{"compound": "CoPd4Al5", "space_group": "P4/mmm", "system": "(101) surface, 8.7 Å film", "method": "r²SCAN", "remark": "doubtful", "surface formation energy [J m⁻²]": 2.02}
{"compound": "V₂Fe₄Ni₃Pt₃", "space_group": "I4/mmm", "method": "SevenNet-0 (machine-learned potential)", "frequency of the highest optical mode at Γ in the computed cell [cm^-1]": 237.2, "energy relative to the composition-weighted average of VFe₂Pt₃ and VFe₂Ni₃ in their P4/mmm forms [meV per atom]": 4.220}
{"compound": "TiMo₃S₄Se₄", "space_group": "P3m1", "method": "HSE06+D3(BJ)", "density of states N(E) averaged over approximately E_F ± 0.4 eV [states/eV per atom]": 0.050}
{"compound": "MoPt₉In₂", "space_group": "P4/mmm", "system": "neutral Pt vacancy (VPt) (site 2 of 4), 24 atoms per supercell", "method": "r²SCAN", "density of states N(E) averaged over approximately E_F ± 0.4 eV [states/eV per atom]": 0.584}
{"compound": "SrZrPd₂", "space_group": "P4/mmm", "method": "OFR2", "density of states N(E) averaged over approximately E_F ± 0.4 eV [states/eV per atom]": 0.603}
{"compound": "Mn₆FeGaN₂", "space_group": "Fm-3m", "system": "P-for-N substitution (PN), 1 out of 8", "method": "MACE-MPA-0 (machine-learned potential)", "energy of substitution [eV]": 1.86}
{"compound": "NaAg₂Bi₃ZrS₈", "space_group": "C2/m", "method": "HSE06", "hole effective mass (harmonic mean over directions) [mₑ]": 0.257, "energy relative to the composition-weighted average of Ag₃Bi₃ZrS₈ and Na₃Bi₃ZrS₈ in their R-3m forms [meV per atom]": 2.758}
{"compound": "PdAuIn₄", "space_group": "P4/mmm", "system": "neutral Pd-on-Au antisite (PdAu), 24 atoms per supercell", "method": "HSE06", "density of states N(E) averaged over approximately E_F ± 0.4 eV [states/eV per atom]": 0.328}